RPBE//rev-vdW-DF2 run on reaction Ni(iPr-dad)2* → Ni(CH3CH(CH3)NCHCHNC(CH3)CH3)(iPr-dad)* + H* on Al/Ni-terminated NiAl(110) precovered with 7.3 CH3 per nm², 1.64 nm² cell, iPr-dad: 1,4-diisopropyl-1,4-diazabutadiene (remark: the barrier may be too high, as the path starts above the reactants' lowest state) finished: E_a,app (from the gas-phase reactant) = 3.03 eV, transition-state energy relative to that on the clean surface, both referenced to the gas phase = 1.59 eV
rev-vdW-DF2 run on Al/Ru-terminated RuAl(110) slab with Sb substituted for one of its top-layer Ru atoms finished: height of Sb relative to the top atomic plane of the clean surface = 0.60 Å, distance of Sb from the ideal lattice position = 0.62 Å, minimum Sb–Al interatomic distance = 2.81 Å, minimum Sb–Ru interatomic distance = 2.91 Å, Bader net atomic charge Q(Sb) = -0.56 e, maximum host-atom displacement Δr_max = 0.21 Å